Pt(111)/wz-Al<sub>0.67</sub>Sc<sub>0.33</sub>N(0001)/Pt(111) heterostructure under short-circuit conditions, 8 cation planes thick, ordered alloy with zigzag chains of the rarer cation, fcc Pt strained to fit the film, abrupt single-domain model, with Ru in place of the metal of the electrode's first plane at its top interface, polarized away from the top interface, at the interface that the polarization points away from; r2SCAN+rVV10 (remark: not checked against measurements; an electrode reconstructed); number of contacts from film Al to electrode Ru, normalized by interface area: 21.7 per nm²; shortest distance from a film aluminum atom to an electrode ruthenium atom: 2.89 Å; mean interfacial bond length between film Al and electrode Ru: 3.07 Å